optB88-vdW run on Ga2PtCa, thin film exposing the (010) face, roughly 10 angstroms thick finished: N(E) within ~0.2 eV of EF = 0.529 states/eV per atom
r2SCAN run on LaNi2SnP, (100) film, about 11 Å thick (on the ordered crystal's own axes) finished: WF = 3.83 eV
r2SCAN run on Co2AlGe2, (0001) film, about 9 Å thick (on the ordered crystal's own axes), with Sn for the outermost Ge finished: calculated bandgap energy = 0.00 eV
HSE06 run on CdZnSeTe (R3m), neutral Cd interstitial, 28-atom cell finished: largest displacement of a host atom = 2.877 Å
OFR2 run on Pd3ScIn2 (P4/mmm, No. 123) finished: N(E) within ~0.4 eV of EF = 0.443 states/eV per atom
HSE06 run on CaBaSi (Pnma, No. 62), (100) facet, slab thickness = 8.4 Å finished: calculated bandgap energy = 0.00 eV
r2SCAN run on RhCaSiN (P4/nmm, No. 129), neutral nitrogen on the silicon site, 32-atom simulation cell finished: N(E) within ~0.4 eV of EF = 0.164 states/eV per atom
r2SCAN run on AgPd2Sc4 (R-3m, No. 166), (0001) facet, slab thickness = 14.8 Å finished: surface formation energy = 1.08 J m-2
r2SCAN run on HgBaSe2 (Pmc2_1, No. 26), sulfur at the selenium position (site 4 of 4), 1 out of 16 finished: unit cell dimension a = 4.398 Å, cell length b = 15.01 Å, lattice parameter c = 7.655 Å, average distance from the dopant site to its nearest neighbor = 2.372 Å, relative change in volume per atom = -0.700 %
BEEF-vdW run on ZnCd5Se6 (P1, No. 1), aluminum at the cadmium position (site 1 of 5), 1 out of 10 (remark: doubtful: it includes the strain energy of another functional's geometry) finished: substitution energy = 0.29 eV
PBEsol run on NbK2FrO4 (I-42m, No. 121) finished: directional harmonic mean hole mass ⟨1/mh*⟩⁻¹ = 2.651 m_e, shear modulus (VRH average) = 10.56 GPa, Hill Young's modulus EH = 28.55 GPa, elastic modulus C11 = 67.34 GPa, elastic modulus C12 = 18.36 GPa, elastic modulus C13 = 24.89 GPa
PBEsol run on Fe4Mo (I4/m, No. 87), (110) facet, slab thickness = 13.5 Å finished: WF = 4.18 eV